DFT (PBEsol) gives VPtSi (P63/mmc) (-1.5% (0001) biaxial strain) an out-of-plane strain normal to (0001) of 1.529 %. DFT (PBE) gives AlAgSSe (R3m) (+3% (0001) biaxial strain) an out-of-plane strain normal to (0001) of -2.357 %. DFT (PBEsol) gives Ni7Si4 (P-6m2) (-0.5% biaxial strain in the (0001) plane) an out-of-plane strain normal to (0001) of 0.326 %. PBE+D3(BJ) predicts that MoSSe (P3m1) (+0.75% biaxial strain in the (0001) plane) has an out-of-plane strain normal to (0001) of -0.278 %. rev-vdW-DF2 gives WMoS3Se (R3m) (+1.5% biaxial strain in the (0001) plane) an out-of-plane strain normal to (0001) of -0.910 %. DFT (PBEsol) gives HfBaN2 (R3m) (+2.4% (0001) biaxial strain) an out-of-plane strain normal to (0001) of -1.284 %. DFT (PBEsol) gives NaLiNb2O6 (R3) (+2% biaxial strain in the (0001) plane) an out-of-plane strain normal to (0001) of -1.077 %. DFT (PBEsol) gives IrCo (R-3m) (+0.5% biaxial strain in the (0001) plane) an out-of-plane strain normal to (0001) of -0.244 %. DFT (PBEsol) predicts that Ru3LaAs2 (P6/mmm) (+1.6% (0001) biaxial strain) has an out-of-plane strain normal to (0001) of -1.366 %. DFT (PBE) predicts that AlCdZr4C2 (P-6m2) (-1.5% (0001) biaxial strain) has an out-of-plane strain normal to (0001) of 0.826 %. DFT (PBE) gives soda niter (sodium nitrate) (-2% (0001) biaxial strain) an out-of-plane strain normal to (0001) of 2.321 %. DFT (PBEsol) predicts that NbTi2CN2 (P-3m1) (-1.5% (0001) biaxial strain) has an out-of-plane strain normal to (0001) of 1.270 %.